Computed values

We ran r²SCAN+rVV10//rev-vdW-DF2 on the reaction Ir(CH2CHCH2)3* → Ir(CH2CHCH2)2(CH2CCH2)* + H* on Ir(211) precovered with 5.5 H per nm² (1.82 nm² cell) (remark: the same calculation in rev-vdW-DF2 missed its lab check on clean surfaces' barriers; any barrier to entering the layer is left out) and found that its transition-state level on the energy profile, with the gas-phase reactant as zero is -3.54 eV.
We ran rev-vdW-DF2 on scission of surface-bound Ru(CO)₅ into surface-bound Ru(CO)₄ and CO on Ru(0001) predosed with O to 5.0 atoms/nm² (1.59 nm² of surface per periodic cell) (remark: this method missed its lab check on clean surfaces' barriers) and found that its transition-state level on the energy profile, with the gas-phase reactant as zero is -3.66 eV and its transition-state energy relative to that on the clean surface, both referenced to the gas phase is 0.85 eV.
When CH₃OH* → CH₃O* + H* on acac-precovered Rh(111) (1.9 acac/nm²) (1.57 nm² cell, acac: acetylacetonate) is calculated with RPBE//rev-vdW-DF2 (remark: the barrier may be too high, as the path starts above the reactants' lowest state; any barrier to entering the layer is left out), the transition-state level on the energy profile, with the gas-phase reactant as zero is 1.21 eV.
When the reaction MoH2Cp2* → MoHCp2* + H* on Mo(321) precovered with 6.6 CO per nm² (1.67 nm² of surface per periodic cell) is calculated with rev-vdW-DF2 (remark: this method missed its lab check on clean surfaces' barriers), the transition-state level on the energy profile, with the gas-phase reactant as zero is -3.17 eV and the transition-state energy relative to that on the clean surface, both referenced to the gas phase is 1.30 eV.